Computed values

Calculations on an interstitial Ag atom in normal-density a-SiO2 generated by bond switching (defect charge 0, energetically preferred site of each cell, arithmetic mean over cells) with DFT (r2SCAN) (remark: the glass is a bond-switching model) yield a QTAIM charge of Ag of 0.10 e and a M_tot of 1 Bohr magnetons.
Calculations on Ag migration by the vacancy mechanism in Ti2AlN in P63/mmc (on Al's site, paired with a vacancy of Al) with DFT (r2SCAN) yield a QTAIM charge of Ag in the ground-state configuration of -1.50 e, a magnetic moment of the silver atom in the minimum-energy configuration of 0.02 Bohr magnetons, a defect-induced volume change upon relaxation, lowest-energy state of 2.7 Å³, a shortest Ag–Ti interatomic distance in the most stable configuration of 2.85 Å and a shortest Ag–Al interatomic distance in the most stable configuration of 2.90 Å.
With DFT (r2SCAN), we obtain for vacancy-assisted Ag migration in NbC in Fm-3m (replacing carbon, with a carbon-site vacancy as its partner) a QTAIM charge of Ag in the ground-state configuration of -0.71 e, a magnetic moment of the silver atom in the minimum-energy configuration of 0 Bohr magnetons, a defect-induced volume change upon relaxation, lowest-energy state of 14.0 Å³, a shortest Ag–Nb interatomic distance in the most stable configuration of 2.51 Å and a shortest Ag–C interatomic distance in the most stable configuration of 3.16 Å.
Calculations on vacancy-assisted Ag migration in HfC in Fm-3m (replacing hafnium, with a hafnium-site vacancy as its partner) with DFT (r2SCAN) yield a QTAIM charge of Ag in the ground-state configuration of 0.08 e, a magnetic moment of the silver atom in the minimum-energy configuration of 0 Bohr magnetons, a defect-induced volume change upon relaxation, lowest-energy state of -3.6 Å³ and a shortest Ag–C interatomic distance in the most stable configuration of 2.34 Å.
With DFT (r2SCAN), we obtain for Ag_i in amorphous Ir45Ta55 (inserted into the largest voids, then relaxed, average over sites) (remark: a learned potential made the glass) a net atomic charge of Ag from Bader analysis, saddle point of the easiest hop of -0.50 e, a V_Bader(Ag) at the lowest-barrier saddle point of 16.9 Å³, an Ag magmom at the transition state of the easiest hop of 0 Bohr magnetons and a nearest-neighbor distance of Ag at the saddle point of the lowest-barrier hop of 2.56 Å.
Calculations on Ag_i in amorphous Ta2O5 (defect charge +2, energetically preferred site of each cell, arithmetic mean over cells) with DFT (r2SCAN) (remark: a learned potential made the glass) yield a QTAIM charge of Ag of 1.07 e and a M_tot of 1 Bohr magnetons.